Computed values

PBE predicts that a (110)-oriented surface of chalcopyrite copper indium diselenide (I-42d) (slab thickness = 8.3 Å) has a mean nearest-neighbor separation of 2.442 angstrom, a geometric slab thickness excluding atomic radii of 6.712 angstrom and a shortest interatomic contact of 2.341 angstrom.
PBEsol gives a (11-20)-oriented surface of Fe2SeTe (P-6m2) (slab thickness = 3.9 Å) a mean nearest-neighbor separation of 2.396 angstrom, a geometric slab thickness excluding atomic radii of 2.912 angstrom and a shortest interatomic contact of 2.347 angstrom.
PBEsol gives a (10-10)-oriented surface of InGaN2 (R-3m) (slab thickness = 4.5 Å) a mean nearest-neighbor separation of 1.977 angstrom, a geometric slab thickness excluding atomic radii of 4.518 angstrom and a shortest interatomic contact of 1.782 angstrom.
PBE gives a (001)-oriented surface of rock-salt lanthanum monoselenide (Fm-3m) (slab thickness = 9.2 Å) a mean nearest-neighbor separation of 2.965 angstrom, a geometric slab thickness excluding atomic radii of 6.423 angstrom and a shortest interatomic contact of 2.864 angstrom.
PBE predicts that a (100)-oriented surface of NiIrSi2 (Pmn2_1) (slab thickness = 7.0 Å) has a mean nearest-neighbor separation of 2.309 angstrom, a geometric slab thickness excluding atomic radii of 5.115 angstrom and a shortest interatomic contact of 2.246 angstrom.
PBEsol predicts that the (100) surface of In3As2Sb (I-4m2) (8.9 Å film) has a mean nearest-neighbor separation of 2.655 angstrom, a geometric slab thickness excluding atomic radii of 7.292 angstrom and a shortest interatomic contact of 2.600 angstrom.
PBEsol gives a (100)-oriented surface of TiNiGeV (Pmn2_1) (slab thickness = 6.3 Å) a mean nearest-neighbor separation of 2.467 angstrom, a geometric slab thickness excluding atomic radii of 4.534 angstrom and a shortest interatomic contact of 2.331 angstrom.
PBEsol predicts that a slab model of the (110) surface of AgSc (about 10 Å thick, with lithium in place of the outermost scandium) has a mean nearest-neighbor separation of 2.798 angstrom, a vertical height h between the lowest and highest atoms of 6.809 angstrom and a nearest-neighbour separation between a substitutional atom and the host film of 2.817 angstrom.
PBE gives a (110)-oriented surface of MoSi2-type Pd2Hf (slab thickness = 9.7 Å) a mean nearest-neighbor separation of 2.728 angstrom, a geometric slab thickness excluding atomic radii of 7.142 angstrom and a shortest interatomic contact of 2.706 angstrom.
r2SCAN gives a (11-20)-oriented surface of AuPt (P-6m2) (slab thickness = 5.6 Å) a mean nearest-neighbor separation of 2.615 angstrom, a geometric slab thickness excluding atomic radii of 4.142 angstrom and a shortest interatomic contact of 2.544 angstrom.
r2SCAN predicts that a (010)-oriented surface of WHfO4 (Cmmm) (slab thickness = 3.5 Å) has a mean nearest-neighbor separation of 1.989 angstrom, a geometric slab thickness excluding atomic radii of 2.435 angstrom and a shortest interatomic contact of 1.951 angstrom.
PBEsol gives the (11-20) surface of Sc3InN4 (R-3m) (6.4 Å film) a mean nearest-neighbor separation of 2.088 angstrom, a geometric slab thickness excluding atomic radii of 4.816 angstrom and a shortest interatomic contact of 2.048 angstrom.